First-principles data

Compound & Case & Functional & Remark & Result \\
\hline
elemental silicon (Si) & Sb_Si-C_i associate, charge -1, atom: Sb with 5 Si at 2.56 to 2.88 Å, part of the defect & HSE06 ΔSCF on r2SCAN geometries & such values missed their lab check, which had only other elements; one k-point can split like atoms by about 0.3 eV & Sb 3d core-level shift with respect to Sb_Si in the +1 charge state -0.97 eV \\
rutile tin(IV) oxide & Al_Sn-Sb_Sn associate, charge 0, atom: Sb with 6 O at 1.99 to 2.03 Å, part of the defect & r2SCAN ΔSCF & such values missed their lab check, which had only other elements & Sb 3d core-level shift with respect to Sb_Sn in the +1 charge state -0.43 eV; Sb 3d BE shift due to initial-state effects, relative to the Sb-on-Sn defect at q = +1 -0.43 eV; final-state contribution to the Sb 3d core-level shift relative to Sb on the Sn site in charge state +1 0.00 eV \\
low quartz (silicon(IV) oxide) & Sb_Si center, charge -1, atom: Sb with 4 O at 1.98 to 2.09 Å, part of the defect & HSE06 ΔSCF on r2SCAN geometries & such values missed their lab check, which had only other elements & Sb 3d core-level shift with respect to Sb_Si in the +1 charge state -4.95 eV \\